Computed values

crystal  symmetry  system  method  remark  result
TaHfScO$_6$(100) slab  P4$_2$nm, tetragonal  9.6 Å thick film  r²SCAN  -  computed smallest direct gap 4.163 eV
La$_2$SbSe(11-20) slab  R-3m, rhombohedral  6.6 Å thick film  r2SCAN+SOC  doubtful: it includes the strain energy of another functional's geometry  surface energy 0.97 J/m2
W$_2$V$_2$BC$_3$  Cm, monoclinic  -  PBEsol  doubtful: the cell and its end members may not have kept one structure  energy of mixing from VWB2 and VWC2 in the Amm2 structure 326.7 meV/atom
CuAuF$_6$(010) slab  P2$_1$/c, monoclinic  13.8 Å thick film  HSE06  doubtful: it includes the strain energy of another functional's geometry  surface energy 0.17 J/m2